Computed values

HSE06 predicts that a near-interfacial O vacancy in the am-Al2O3/ZnO(11-20) heterostructure (interface 1, 3.8 Å into ZnO, 4×Zn coordination) (remark: one site in one model; this method missed its lab check) has an ε(+2/0) − E_VBM, ZnO of 1.72 eV, a trap depth below the ZnO conduction band edge, +2/0 transition of 0.81 eV, a (+2/0) charge transition level above the VBM of amorphous Al2O3 of 1.47 eV and an E_C − E_t (+2/0, a-Al2O3) of 3.97 eV. PBEsol on HSE06 geometries gives F at the O position paired with Si at the Hf position in o-hafnium dioxide [Pca21, No. 29] (charge 0, spin 1/2, on the O site with 3 Hf at a mean 2.10 Å, about C1 symmetry, nucleus: O with 1 Si at 1.69 Å and 2 Hf at 2.17 to 2.34 Å, 1.69 Å from the atom with the most spin) (remark: this charge is never the stable one; the electron may be partly the host's own) an isotropic part of the ¹⁷O hyperfine tensor of -77.9 MHz, an anisotropic ¹⁷O hyperfine coupling constant b (A∥ = a + 2b) of -10.5 MHz, a ¹⁷O C_Q of -3.65 MHz and a N↑ − N↓ in the atom's Voronoi cell of 0.071 electrons. PBEsol on HSE06 geometries predicts that Al at the Ga position paired with Ca at the Ga position in β-gallia [C2/m, No. 12] (charge +1, spin 1, on the Ga site with 6 O at a mean 2.00 Å and the Ga site with 6 O at a mean 2.00 Å, about C1 symmetry, nucleus: O with 2 Ga at 1.87 to 1.88 Å and 1 Al at 1.90 Å, 5.41 Å from the atom with the most spin) has an isotropic part of the ¹⁷O hyperfine tensor of -5.87 MHz, an anisotropic ¹⁷O hyperfine coupling constant b (A∥ = a + 2b) of -9.84 MHz, a ¹⁷O C_Q of 4.61 MHz and a N↑ − N↓ in the atom's Voronoi cell of 0.125 electrons. r2SCAN+rVV10 gives the etch step (*Ge)2(*SiH)Ge• + CHF3(g) → (*Ge)2(*SiH)GeF + CHF2(g) (the dangling bond taking F from CHF3) on (2×1) Si0.5Ge0.5(100) with one hydrogen atom chemisorbed on each atom of the surface dimers (supercell cross-section 1.22 nm²) (remark: one random arrangement of the alloy) a change in outward dipole moment per cell from the initial surface to the transition state of 0.19 e Å, a Hirshfeld charge on the reacting Ge atom at the transition state of 0.10 e, a Hirshfeld charge on the reacting C atom at the transition state of 0.22 e, a Hirshfeld charge on the reacting F atom at the transition state of -0.21 e and an outward dipole difference per cell, μ_final − μ_initial, between the surfaces after and before the step, with any gaseous product desorbed of -0.21 e Å. DD-PBE0 on HSE06 geometries gives a W substitutional in silicon (charge -1, spin 1/2, about D2d symmetry, nucleus: W with 4 Si at 2.41 Å, part of the defect and with the most spin) (remark: transition-metal guests' couplings missed their lab check; the orbital term is left out, and may be large; the isotropic part lacks core polarization) a ¹⁸³W anisotropic HFCC (A∥ − A_iso)/2 of 15.0 MHz. PBEsol predicts that Sn-substituted Hf0.5Zr0.5O2 (monoclinic, P21/c) with a Sn cation fraction of 6.25% (coherent with the (111) plane of the polar phase at -2% biaxial strain, in its own most stable orientation, one SQS supercell (Hf15Zr15Sn2O64)) (remark: not checked against measurements; the monoclinic phase is strongly distorted) has a min(a_pc, b_pc, c_pc) of 5.036 angstrom, a middle pseudocubic lattice parameter of 5.153 angstrom and a long-axis lattice parameter of the pseudocubic cell of 5.353 angstrom. RPBE//rev-vdW-DF2 predicts that the decomposition of surface-bound CH3CH2I to surface-bound CH2CH2I and H on Rh(111) with 3.0 coadsorbed PF3 per nm² (cell cross-section 1.01 nm^2) (remark: not checked against measurements; an adsorbed state may be short-lived) has a surface reaction energy ΔE, each adsorbate in its own cell of 0.96 eV. rev-vdW-DF2 gives the reaction Zr(CH3)2Cp2* → Zr(cyclo[CCHCHCHCH])(CH3)2(Cp)* + H* on Si-terminated ZrSi2(021) (axes c < a < b) (remark: this method missed its lab check; a lower path, on which other bonds change too, may exist) a forward barrier E_a,fwd, referenced to the adsorbed reactant of 1.12 eV and a transition-state energy relative to the gas-phase reactant of -0.11 eV. HISS predicts that an O vacancy near the interface of HfO2 on GaN(0001) (1.9 Å into the amorphous HfO2 from interface 2, the N face, (000-1), of GaN against HfO2, at a site bonded to 2 Hf) (remark: one site in one model; a nearby site is lower; a lower state of another sort isn't counted; includes a wider rearrangement of the stack; not converged with the cell's size; a lower structure may be missing; the same calculation in HSE06 missed its lab check) has an ε(+2/-1) − E_VBM, GaN of 4.05 eV. TASK predicts that Ga on Hf's site near the interface of amorphous HfO2 on amorphous InGaZnO4 (1.7 Å into the amorphous HfO2 from interface 2, at a site bonded to 6 O) (remark: one site in one model; a metastable level in HSE06; involves a charge at which the stack's own anions bond to each other; the same calculation in HSE06 missed its lab check) has a (+1/0) charge transition level above the VBM of amorphous InGaZnO4 of 1.03 eV. harmonic transition-state theory on r2SCAN+rVV10//rev-vdW-DF2 predicts that the surface reaction SiHCl3* → SiHCl2* + Cl* over Si-terminated CoSi2(111) with a preadsorbed ethylcyclopentadienyl density of 3.4 per nm² (cell cross-section 1.49 nm^2) (remark: the same calculation in rev-vdW-DF2 missed its lab check on clean surfaces' barriers; the layer rearranges into a lower form than its reference; the layer has a lower arrangement that the search missed; the barrier may be too high, as the path starts above the reactants' lowest state; the barrier may be too low, as DFT didn't follow the whole path) has a base-10 logarithm of the per-site reverse rate constant in s⁻¹ at 300 °C and unit coverages of -5.2. rev-vdW-DF2 on r2SCAN+rVV10 geometries predicts that the reaction Ge-S + NH3 → Ge-NH2 + H-S of one molecule with one Ge-S bond in amorphous GeS2 (mean over 3 typical bonds) (remark: barely checked against measurements; a learned potential made the glass; probably about 0.2 eV too low, to judge by coupled cluster on molecules; at some sites a higher saddle may lie on the way; at some sites it includes the molecule's move from another atom, where it may react more easily) has a transition-state energy above the molecule's lowest state beside the bond of 1.18 eV. HSE06 gives P at the O position in zinc(II) oxide (overall spin moment 1 μB when the defect charge is +4, 0 μB when it is +3) (remark: it has rearranged away from the named sites; one charge is never the lowest (negative U); the same atoms are lower as another defect; an unsure charge correction; one vibration describes it poorly; such barriers missed their lab check, and real ones can be far lower) an activation barrier for capture of an electron at charge +4, Marcus model of 0.09 eV, a height of the crossing point above the initial-state minimum in the configuration coordinate diagram, hole capture at q = +3 of 0.02 eV and a Marcus barrier for hole capture in charge state +3 of 0.01 eV. ωB97M-V with measured sublimation enthalpies and rev-vdW-DF2's formation energy of the solid predicts that the reaction ScI3(g) + 5/2 SiH3Cl(g) → ScSi(s) + 3/2 SiI2(g) + 5/2 H2(g) + 5/2 HCl(g) (remark: this method missed its lab check) has a reaction enthalpy at 298 K of 3.91 eV. PBEsol on HSE06 geometries gives Be at the Al position paired with Hf at the Al position in aluminum nitride (charge -1, spin 1/2, about C1 symmetry, nucleus: Al with 4 N at 1.87 to 1.90 Å, 5.41 Å from the atom with the most spin) (remark: the isotropic part lacks core polarization) an a_iso(²⁷Al) of 27.0 MHz and a b(²⁷Al) = (A_∥ − A_iso)/2 of 0.76 MHz. PBEsol ΔSCF on HSE06 geometries predicts that a Hf atom (bonded to 6 O at 2.02 to 2.23 Å; 3.3 Å from the defect's centre; 0.6 Å into the amorphous HfO2 from the interface) at an O vacancy with added N (charge +5; 1.6 Å into the amorphous In2O3 from the interface) in a stack of a-HfO2 on a-In2O3 (remark: atoms' shifts narrowly missed their lab check; one small model of the interface; includes a wider rearrangement of the stack; atoms move off their sites; the frozen core made Hf's shifts 21% too large in test molecules) has a Hf 4f core-level shift relative to the same atom in the defect-free structure of 0.54 eV, a Hf 4f binding-energy shift excluding final-state screening, vs. the same atom with no defect of 0.56 eV and a final-state term of ΔE_B(Hf 4f) relative to the same atom in the defect-free model of -0.02 eV. LAK on r2SCAN geometries predicts that an O atom (bonded to 1 In, 2 Ga and 1 Zn; 2.83 Å from the defect) at an O vacancy (charge +2; the missing O was bonded to 2 Ga and 1 Zn; nearest metals Ga at 2.1 Å, Ga at 2.4 Å, Ga at 2.8 Å, Ga at 3.0 Å and Zn at 3.2 Å) in amorphous In-Ga-Zn-O (In:Ga:Zn = 1:4:1) (remark: such values missed their lab check; a learned potential made the glass) has a ¹⁷O quadrupolar coupling constant C_Q of -2.60 MHz. r2SCAN+rVV10//rev-vdW-DF2 predicts that AlH3(N(CH3)3) adsorbed on Al/Co-terminated CoAl(110) precovered with 14.3 Al per nm² (cell cross-section 0.91 nm^2) (remark: the same calculation in rev-vdW-DF2 missed its lab check on clean surfaces; it may split as it lands; the slab's lower magnetic state isn't used) has a change in adsorption energy relative to the clean surface (positive = weaker binding) of 2.06 eV. r2SCAN gives an O atom (bonded to 1 In and 2 Ga; 2.51 Å from the defect) at interstitial H (charge +1; as a hydroxyl; nearest metals Ga at 2.5 Å, In at 2.6 Å, Ga at 2.6 Å, Ga at 2.7 Å and In at 2.8 Å) in a-In-Ga-O (cation ratio In:Ga = 1:1) (remark: not checked against measurements; a learned potential made the glass; includes a lasting rearrangement of the glass; without the cell's charged background, about 0.2 eV higher per unit of positive charge; with the core hole its sign may differ) an O 1s binding energy shift in the initial-state approximation, relative to the O mean in the pristine film of 0.05 eV and an initial-state contribution to the O 1s binding energy shift, referenced to the same atom with no defect present of 0.04 eV. r2SCAN predicts that a Zn atom (bonded to 5 O; 2.01 Å from the defect) at an O vacancy (charge +2; the missing O was bonded to 2 Ga and 1 Zn; nearest metals Zn at 2.0 Å, Ga at 2.2 Å, Ga at 2.9 Å, Zn at 3.3 Å and Ga at 3.5 Å) in amorphous Ga-Zn oxide (Ga:Zn = 1:1) (remark: such values missed their lab check; a learned potential made the glass) has a QCC C_Q for Zn-67 of -15.5 MHz and a quadrupolar asymmetry of 0.63. rev-vdW-DF2 gives Al(CH3CH(CH2)CH3)2(Me-amd)/RuAl(110) (Al/Ru-terminated) (Me-amd: N,N'-dimethylacetamidinate) an adsorption-induced change in zero-point energy of -0.08 eV, a net charge of the adsorbed species by Bader analysis of -0.21 e, a ΔΦ_ads at an area of 1.77 nm² per adsorbate of -1.08 eV and a highest unscaled harmonic adsorbate frequency ω_max of 3071 cm⁻¹. LAK with a full core hole on r2SCAN geometries gives an O atom (neighbours In at 2.02 Å (which has 4 O), In at 2.10 Å (5 O), In at 2.12 Å (6 O); 3.16 Å from the defect) at an O vacancy (charge +2; the missing O was bonded to 2 In and 1 Ga; nearest metals Ga at 2.1 Å, In at 2.5 Å, In at 2.7 Å, In at 3.1 Å and In at 3.2 Å) in a-In-Ga-O (cation ratio In:Ga = 3:1) (remark: such values missed their lab check; a learned potential made the glass) an O K-edge absorption onset shift relative to the same atom without the defect of -0.67 eV and a shift in the center of gravity of the O K-edge absorption relative to the same atom without the defect of 0.11 eV. r2SCAN gives an O atom (bonded to 2 In and 1 Zn; to 2 In and 2 Zn without the defect; 2.03 Å from the defect) at interstitial H (charge +1; as a hydroxyl; nearest metals Zn at 2.2 Å, Zn at 2.4 Å, Zn at 2.4 Å, Zn at 2.5 Å and Zn at 3.2 Å) in amorphous In-Ga-Zn oxide (In:Ga:Zn = 2:1:3) (remark: not checked against measurements; a learned potential made the glass; includes a lasting rearrangement of the glass; without the cell's charged background, about 0.2 eV higher per unit of positive charge; with the core hole its sign may differ) an O 1s binding energy shift in the initial-state approximation, relative to the O mean in the pristine film of -0.34 eV and an initial-state contribution to the O 1s binding energy shift, referenced to the same atom with no defect present of -0.18 eV. CCSD(T)//ωB97X-D3(BJ) predicts that the gas-phase proton-transfer reaction Al(C2H5)3 + CH3CH2OH → Al(CH3CH2O)(C2H5)2 + C2H6 has a reaction enthalpy ΔH_r (298 K) of -155.7 kJ mol⁻¹. DD-RSH-CAM gives Cr at the Al position in InAl3P4 [P-43m, No. 215] (alloy with an ordered atomic arrangement) (remark: less sure for a partly filled d or f shell; this method missed its lab check) a (−/0) acceptor level above the valence band of 1.05 eV and a (−/0) acceptor level below the conduction band of 1.50 eV. RPBE//rev-vdW-DF2 gives adsorbed CH3C(CH3)NH on Al-terminated Ni2Al3(10-11) (remark: the same calculation in rev-vdW-DF2 missed its lab check) a ΔE_ads (negative for stable adsorption) of -1.36 eV and an E_form (ref. CH4(g), NH3(g), H2(g)) of 2.12 eV. harmonic transition-state theory on optB88-vdW//rev-vdW-DF2 gives the reaction CHCHCCHCHC* → CHCCHCHC* + CH* on Pt(111) (remark: the same calculation in rev-vdW-DF2 missed its lab check on barriers) a log10 k_f(200 °C) in s⁻¹ of 1.3, a log10 k_f(300 °C) in s⁻¹ of 3.3, a log10 k_f(400 °C) in s⁻¹ of 4.7 and a base-10 logarithm of the per-site reverse rate constant in s⁻¹ at 300 °C and unit coverages of 1.9. r2SCAN+rVV10 gives a free-standing (001) film of 6 cation layers cut from monoclinic (P21/c) ZrO2 (2×1 cell, bare, doped with 1 Hf for Zr per 54 Å² cell, dopants in the second cation layer) (remark: not checked against measurements) a solution energy (taking up monoclinic HfO2 and giving off monoclinic ZrO2) of -0.001 eV per Hf and a change in E_vac(dopant side) − E_vac(far side) due to doping of 0.02 eV. rev-vdW-DF2 gives the reaction Pt(PF3)* → Pt* + PF3* on Si-terminated PtSi(011) (axes b < a < c) precovered with 12.7 Pt per nm² (1.58 nm² cell) (remark: this method missed its lab check on clean surfaces' barriers; the layer has a lower arrangement that the search missed; the barrier may be far too high, as the path may not begin at the reactant's lowest pose; the surface itself rearranges; counts from the reactant's rearranged layer; the top may be too high, as its layer is in a higher form than the reactant's; the layer is metastable; only an estimate, as no saddle converged) a change in transition-state energy from the clean surface, with both energies relative to the gas of -1.05 eV. r2SCAN+rVV10 gives the etch step CH2F2(g) → CH2F (on 1 O and 1 Sn) + F (on 1 Sn) (CH2F2 breaking its C-F bond) on clean rutile SnO2(110) surface (supercell cross-section 1.29 nm²) (remark: not checked against measurements; sensitive to the slab's thickness) an activation energy from the adsorbed state of 1.11 eV, a saddle-point energy relative to the separated-reactant asymptote of 0.13 eV and a reverse activation energy of 2.59 eV. rev-vdW-DF2 predicts that the reaction Ti(N(CH3)2)2Cl2* → Ti(N(CH3)2)2Cl* + Cl* on Si-terminated C54-TiSi2(111) precovered with 8.8 Cl per nm² (cell cross-section 1.36 nm^2) (remark: this method missed its lab check on clean surfaces' barriers; the barrier may be too high, as the path starts above the reactants' lowest state; the saddle has no imaginary mode on a rigid slab; the surface itself rearranges; counts from the reactant's rearranged layer; the top may be too high, as its layer is in a higher form than the reactant's; the search may have missed a lower arrangement of the layer; may include a further rebuilding of the surface) has a transition-state energy relative to the gas-phase reactant of 1.22 eV. ωB97M-V//ωB97X-D3(BJ) predicts that gaseous Se(NH2)(NEt2) (name: amido(diethylamido)selenium) (remark: the ion is at best metastable) has an energy change of the cation on relaxation from the neutral geometry of -1.21 eV.